wurtzite GaN with 12.5% Zn and 12.5% Ti on the cation sublattice, fully relaxed Ga$_{36}$Zn$_{6}$Ti$_{6}$N$_{48}$ supercell, one special quasi-random structure
functional: HSE06
remark: not checked against measurements
electromechanical coupling kt²: 2.2 %

hydroxylated α-Al$_{2}$O$_{3}$(0001) with 15.3 bridging OH/nm², after adsorption of 0.7 HCl/nm², reaction HCl(g) → HCl(surface, split or whole), 1.37 nm² supercell
functional: (RPA+rSE)@PBEsol//r2SCAN+rVV10
remark: not checked against measurements
mean reaction energy (from zero up to this coverage): -0.82 eV

IGZO (InGaZnO$_{4}$) [#10], In vacancy, Ga/Zn row ordering, q = -2, S = 1/2, In site with 6 O neighbors at 2.19 Å on average, near-Cs symmetry
functional: DD-PBE0 on HSE06 geometries
net spin on all the Ga atoms: 0.00 electrons
net spin on all the In atoms: -0.01 electrons
net spin on all the O atoms: 1.00 electrons
net spin on all the Zn atoms: 0.01 electrons

a-In–Ga–Zn–O with cation ratio In:Ga:Zn = 5:1:3, O atom (bonded to 1 Ga and 2 Zn; to 1 In, 1 Ga and 2 Zn without the defect; 2.96 Å from the defect) at interstitial H (charge -1; as H on metal; nearest metals Zn at 1.6 Å, Zn at 1.7 Å, Zn at 2.9 Å, In at 2.9 Å and Ga at 3.0 Å)
functional: HSE06 on r2SCAN geometries
remark: such values missed their lab check; a learned potential made the glass; usually not the lowest form at this charge
quadrupole coupling C_Q of ¹⁷O: -2.45 MHz

aqueous cleavage of the Hf-N bond of Hf(NH2)3-NHHf(NH2)3 (a cluster model of a nitrogen-rich nitride of Hf) by HCl, 3 more waters included explicitly, 1 mol dm⁻³ etchant with its components already associated, metal first takes up the new ligand
functional: ωB97M-V/SMD//B3LYP-D4
remark: this method missed its lab check; includes the metal's uptake of water; the metal may hold too few waters; forms with a further bridge, which can be much lower, were left out
Gibbs energy of the reactant complex relative to the separated reactants (25 °C): -424.3 kJ/mol
Gibbs energy of the intermediate relative to the separated reactants (with the bond whole and a new group other than water on the metal, 25 °C): -455.0 kJ/mol
Gibbs energy of the product complex relative to the separated reactants (25 °C): -399.6 kJ/mol

zinc-blende gallium(III) phosphide, H in an interstitial position
functional: HSE06
highest stable charge: 1 e
lowest stable charge: -1 e

aqueous [Pt(OH)4]²⁻, square planar, singlet
functional: B3LYP-D4/C-PCM with no outer waters
highest harmonic wavenumber: 3789 cm-1

a single Mo adatom on one layer of pseudomorphic W on Ru(0001)
functional: transition-state theory on PBEsol with r2SCAN+rVV10's prefactor
remark: not checked against measurements; the added element's arrangement is assumed
rate per path of hopping in the easiest direction (25 °C): 4.2e+07 s⁻¹
rate per path of hopping in the easiest direction (100 °C): 4e+08 s⁻¹
rate per path of hopping in the easiest direction (250 °C): 5.2e+09 s⁻¹
rate per path of hopping in the easiest direction (400 °C): 2.2e+10 s⁻¹